amorphous SiO2 with 4.1 OH per nm², dicarbonyl(cyclopentadienyl)(ethyl)ruthenium adsorbed, 1.45 nm² cell, gas at 10 Pa by transition-state theory on optB88-vdW//r2SCAN+rVV10 (remark: not checked against measurements; one patch of a glass that a learned potential made; the slab has a lower form) => log10 of the equilibrium fractional coverage by the intact molecule at 250 °C, ignoring reactions -3.5
O vacancy in amorphous In–Ga–Zn–O with a cation ratio In:Ga:Zn of 4:1:1, 174-atom cell, configuration 6 by DD-PBE0 + transition-state theory with r2SCAN prefactors (remark: a learned potential made the glass; not checked against measurements) => lg(D / cm² s⁻¹) at 100 °C for q = +2 -14.5, lg(D / cm² s⁻¹) at 200 °C for q = +2 -11.6, lg(D / cm² s⁻¹) at 300 °C for q = +2 -9.8, lg(D / cm² s⁻¹) at 400 °C for q = +2 -8.6
amorphous Al2O3 film surface with an areal OH density of 7.2/nm², reaction O-H* + GaCl3 → O-GaCl2* + HCl, slab cell with a surface area of 1.11 nm² by HSE06-D3(BJ)//r2SCAN+rVV10 (remark: r2SCAN+rVV10 missed its lab check on barriers; one patch of a glass that a learned potential made; other bonds change too; the saddle covers only part of the step; the slab has a lower form) => ETS relative to the separated reactants -0.99 eV
wurtzite Al0.75Sc0.25N with Hf on 2.08% of the cation sites and C on 2.08% of the anion sites, stress-free, one quasi-random Al35Sc12HfCN47 cell, single domain by LDA (remark: not checked against measurements) => piezoelectric tensor component e33 2.71 C/m², piezoelectric tensor component e31 -0.81 C/m², piezoelectric tensor component e15 -0.28 C/m², e31,f -2.53 C/m²
zinc-blende GaP (F-43m), W on Ga's site, charge -1, no free-carrier scattering, 1e20 defects/cm³ by HSE06 (partly with r2SCAN force constants) + T-matrix and Boltzmann transport (remark: the same calculation in r2SCAN missed its lab check on dopants that give free carriers; from a small supercell, whose images affect the defect strongly) => lattice thermal conductivity at 300 K with defect scattering from the mass difference only 39.0 W/(m K)
POF3 adsorbed on Rh(211) by r2SCAN+rVV10//rev-vdW-DF2 (remark: the same calculation in rev-vdW-DF2 missed its lab check; some starts fell apart, so it may be short-lived; the slab's lower magnetic state isn't used) => binding energy to the surface (negative if bound) -1.05 eV, E_f (vs. H2O(g), PH3(g), HF(g), H2(g)) -3.09 eV
gas-phase dissociative ionization e⁻ + SiCl3(NEtMe) → SiCl2(NEtMe)⁺ + Cl + 2 e⁻ by PBE0-D3(BJ)//ωB97X-D3(BJ) (remark: not checked against measurements) => thermochemical threshold at 0 K 11.27 eV
the aqueous cleavage of the Si-O bond of SiF3-OSi(OSiH3)3 (a cluster model of SiO2) by OH⁻, 3 further explicit waters, etchant at 1 mol/L, associative path by r2SCAN-D4/SMD//B3LYP-D4 (remark: this method missed its lab check; no saddle was found, so a constrained structure stands in for it) => Gibbs free energy of the first transition state (Si-O bond formation and H transfer) relative to the separated reactants at 25 °C 31.5 kJ/mol
W (Im-3m, cubic), substitutional Cl impurity by r²SCAN (remark: not checked against measurements) => defect formation energy relative to the lowest-energy Cl site 0.00 eV
initially clean Si(100)-p(2×2) with buckled dimers after adsorption of 3.4 F atoms per nm², reaction F(g) → F(surface), A = 1.18 nm² per surface cell by HSE06//r2SCAN+rVV10 (remark: r2SCAN+rVV10 missed its lab check on metals) => avg. reaction energy, zero to current coverage -5.55 eV
monoclinic HfO2(001) on amorphous SiO2, Si atom (bonded to 4 O at 1.59 to 1.64 Å; 2.2 Å from the defect's centre; 3.0 Å into the amorphous SiO2 from the interface) at interstitial H (charge +1; 2.2 Å into the amorphous SiO2 from the interface) in a stack by HSE06 ΔSCF (remark: atoms' shifts narrowly missed their lab check; one small model of the interface; includes a wider rearrangement of the stack; the frozen core made Si's shifts 12% too large in test molecules) => Si 2p chemical shift from the average binding energy in the bulk-like region of the amorphous SiO2 in the absence of the defect -0.09 eV
BaPb3 (R-3m, rhombohedral), geometry optimized at the r²SCAN level by HSE06 + Boltzmann transport with a constant relaxation time (remark: the same calculation in r2SCAN missed its lab check on Hall coefficients for a constant mean free path; so anisotropic that a polycrystal's value can lie far from the mean) => ordinary RH at 295 K (H ∥ a, low-field limit, negative if electron-like) 2.83 ×10⁻¹⁰ m³/C, low-field ordinary Hall coefficient RH at 295 K for B ∥ c 1.39 ×10⁻¹⁰ m³/C, orientationally averaged weak-field ordinary Hall coefficient at 295 K 2.35 ×10⁻¹⁰ m³/C